Calculated properties

Within PBEsol, GeSi3O8 (space group P312) is found to have a ΔE vs. P3 order of -0.538 meV/atom.